Relaxed structures from a DFT study of these cases:
- solid Fe(C11H23ClGeN2)(CO)4 (C11H23ClGeN2 has SMILES CC(C)[N]1C(C(C)(C)C)=[N+](C(C)C)[Ge-]1[Cl]); molecular crystal
- gaseous Fe(C11H23ClGeN2)(CO)4 (C11H23ClGeN2 has SMILES CC(C)[N]1C(C(C)(C)C)=[N+](C(C)C)[Ge-]1[Cl])

They can include metastable forms, forms that only their symmetry keeps from distorting, and reference structures, such as a clean host or a free molecule. Many lattices were held, and may come from another functional.

The crystal (Fe(C11H23ClGeN2)(CO)4), relaxed in rev-vdW-DF2 with the lattice free:
{"group": "Pbca", "cell": {"a": 11.326, "b": 13.428, "c": 26.206}, "sites": [["C", "8c", 0.0068, 0.5881, 0.5943], ["C", "8c", 0.0082, 0.002, 0.3164], ["C", "8c", 0.0092, 0.2306, 0.7208], ["C", "8c", 0.015, 0.6529, 0.8685], ["C", "8c", 0.0493, 0.197, 0.5105], ["C", "8c", 0.0494, 0.5146, 0.0933], ["C", "8c", 0.0519, 0.0556, 0.6396], ["C", "8c", 0.0651, 0.6593, 0.9652], ["C", "8c", 0.0822, 0.0887, 0.0997], ["C", "8c", 0.0942, 0.181, 0.2248], ["C", "8c", 0.0958, 0.7404, 0.7428], ["C", "8c", 0.1237, 0.006, 0.8376], ["C", "8c", 0.1518, 0.526, 0.4506], ["C", "8c", 0.1736, 0.7044, 0.9907], ["C", "8c", 0.1821, 0.08, 0.652], ["Cl", "8c", 0.1939, 0.2206, 0.3627], ["Fe", "8c", 0.0578, 0.5302, 0.3963], ["Ge", "8c", 0.118, 0.6901, 0.3781], ["H", "8c", 0.0069, 0.5371, 0.7796], ["H", "8c", 0.0388, 0.573, 0.1887], ["H", "8c", 0.0416, 0.0348, 0.4172], ["H", "8c", 0.0489, 0.1107, 0.2155], ["H", "8c", 0.0534, 0.2211, 0.0129], ["H", "8c", 0.0535, 0.1763, 0.4699], ["H", "8c", 0.0583, 0.1629, 0.731], ["H", "8c", 0.0651, 0.7435, 0.7029], ["H", "8c", 0.0711, 0.5779, 0.9689], ["H", "8c", 0.0951, 0.5838, 0.1042], ["H", "8c", 0.096, 0.0159, 0.5599], ["H", "8c", 0.1006, 0.0191, 0.3261], ["H", "8c", 0.1278, 0.1666, 0.5298], ["H", "8c", 0.1295, 0.1757, 0.2638], ["H", "8c", 0.1458, 0.6909, 0.251], ["H", "8c", 0.1563, 0.6767, 0.7471], ["H", "8c", 0.1684, 0.19, 0.198], ["H", "8c", 0.1699, 0.7136, 0.4896], ["H", "8c", 0.1777, 0.6822, 0.031], ["H", "8c", 0.1924, 0.1274, 0.6858], ["H", "8c", 0.2248, 0.1177, 0.6195], ["H", "8c", 0.2296, 0.0098, 0.6592], ["H", "8c", 0.2451, 0.1796, 0.9717], ["N", "8c", 0.0338, 0.721, 0.8316], ["N", "8c", 0.0692, 0.6861, 0.9109], ["O", "8c", 0.0526, 0.6651, 0.5892], ["O", "8c", 0.1654, 0.0312, 0.7989], ["O", "8c", 0.1744, 0.128, 0.0979], ["O", "8c", 0.2128, 0.5216, 0.4865]]}

A free molecule (15 C, 1 Cl, 1 Fe, 1 Ge, 23 H, 2 N and 4 O atoms), relaxed in rev-vdW-DF2:
47
pbc="F F F"
H -1.882 0.911 2.318
H -3.303 -0.12 2.657
H -3.117 0.654 1.063
H -3.314 -1.656 -0.09
H -3.531 -2.4 1.513
H -2.24 -2.982 0.418
H 1.665 2.302 -1.622
H 3.42 1.981 -1.57
H 2.446 1.906 -0.074
H 1.945 -1.161 -3.112
H 3.079 0.192 -3.393
H 1.329 0.486 -3.41
H 1.18 0.881 2.58
H 1.663 -0.454 3.658
H -0.024 -0.307 3.125
H 0.104 -2.799 2.117
H 1.77 -2.875 2.73
H 1.438 -3.171 1.004
H 3.286 -1.567 0.584
H 3.417 -1.186 2.307
H 3.194 0.134 1.146
H -1.321 -1.542 2.243
H 3.004 -0.398 -1
O -0.484 2.937 0.598
O -4.519 0.786 -1.671
O -0.573 2.113 -4.488
O -3.044 4.747 -2.24
Cl -1.293 -1.718 -2.653
C -1.038 2.602 -0.377
C -3.467 1.288 -1.75
C -1.087 2.086 -3.44
C -2.584 3.69 -2.089
C 0.533 -0.654 0.399
N -0.813 -0.694 0.398
N 0.922 -0.233 -0.82
C -2.572 0.17 1.887
C -2.78 -2.091 0.77
C 2.446 1.684 -1.152
C 2.128 -0.094 -2.922
C 1.018 -0.184 2.808
C 1.148 -2.565 1.876
C 2.909 -0.902 1.373
C -1.822 -1.069 1.386
C 2.185 0.198 -1.421
C 1.396 -1.064 1.595
Ge -0.932 0.054 -1.41
Fe -1.882 2.086 -1.849

A free molecule (15 C, 1 Cl, 1 Fe, 1 Ge, 23 H, 2 N and 4 O atoms), relaxed in rev-vdW-DF2:
47
pbc="F F F"
H -0.245 2.324 -3.528
H -1.214 0.923 -3.004
H 0.561 0.821 -2.997
H -2.436 2.362 -1.252
H -1.509 3.768 -1.823
H -1.486 3.323 -0.09
H -1.47 -2.485 2.25
H -0.132 -3.421 2.948
H -0.32 -3.332 1.175
H 0.945 0.183 3.4
H 0.632 -1.345 4.265
H -0.721 -0.426 3.542
H 2.63 -0.085 -1.519
H 3.794 1.137 -0.948
H 2.255 1.65 -1.661
H 3.185 2.607 1.102
H 1.77 2.184 2.101
H 1.541 2.972 0.524
H 2.776 -0.145 2.276
H 4.073 0.328 1.17
H 3.09 -1.098 0.79
H 0.621 2.643 -1.229
H 1.522 -1.868 2
O -3.687 -3.46 0.698
O 0.26 -2.2 -2.346
O -4.17 0.399 -2.455
O -3.517 -3.663 -3.548
Cl -2.796 0.553 1.633
C -3.223 -2.807 -0.15
C -0.85 -2.063 -1.998
C -3.518 -0.482 -2.052
C -3.129 -2.94 -2.724
C 0.68 0.359 0.335
N -0.282 0.953 -0.393
N 0.126 -0.713 0.937
C -0.291 1.489 -2.811
C -1.5 2.926 -1.115
C -0.413 -2.764 2.112
C 0.328 -0.729 3.404
C 2.723 0.893 -1.022
C 2.148 2.236 1.068
C 3.054 -0.085 1.217
C -0.284 2.033 -1.378
C 0.483 -1.525 2.103
C 2.132 0.841 0.407
Ge -1.609 -0.426 0.061
Fe -2.531 -1.842 -1.476
